intermetallic NbWCo<sub>6</sub> in #187 by PBE → enthalpy of formation -0.13 eV per atom
molybdenum cobalt germanide MoCoGe in #189 by PBEsol → enthalpy of formation -0.17 eV per atom
cubic YMn16Ga12 in #217 by PBE → enthalpy of formation 0.04 eV per atom
tin tungsten oxide SnWO<sub>5</sub> in #107 by LDA → enthalpy of formation -1.90 eV per atom
K<sub>3</sub>ClI<sub>2</sub> in #164 by LAK (remark: doubtful: it includes the strain energy of another functional's geometry) → enthalpy of formation -1.97 eV per atom
hafnium silicide HfSi<sub>2</sub> in #139 by rev-vdW-DF2 → enthalpy of formation -0.32 eV per atom
SnSSe, sheet by SevenNet-l3i5 (machine-learned potential) → enthalpy of formation -0.35 eV per atom
intermetallic PtCuGa in #216 by PBE (remark: doubtful: it includes the strain energy of another functional's geometry) → enthalpy of formation -0.10 eV per atom
intermetallic In<sub>2</sub>AuBi in #216 by PBE → enthalpy of formation 0.03 eV per atom
InGaNSb in P3m1 by r2SCAN+rVV10 (remark: doubtful: it includes the strain energy of another functional's geometry) → enthalpy of formation 0.02 eV per atom
Sc3AlO6 in R3 by LDA (remark: doubtful: it includes the strain energy of another functional's geometry) → enthalpy of formation -3.87 eV per atom
In<sub>2</sub>AlSbAs<sub>2</sub> in #119 by PBE → enthalpy of formation -0.23 eV per atom
niobium molybdenum cobalt silicide Nb<sub>2</sub>Mo<sub>3</sub>Co<sub>2</sub>Si in #72 by PBE → enthalpy of formation -0.14 eV per atom
HfGeO<sub>4</sub> in #125 by vdW-DF-cx (remark: doubtful: it includes the strain energy of another functional's geometry) → enthalpy of formation -2.78 eV per atom
yttrium indium aluminum nitride YInAl<sub>2</sub>N<sub>4</sub> in #25 by PBEsol → enthalpy of formation -0.95 eV per atom
spinel CdLu<sub>2</sub>S<sub>4</sub> by PW91 (remark: doubtful: it includes the strain energy of another functional's geometry) → enthalpy of formation -1.73 eV per atom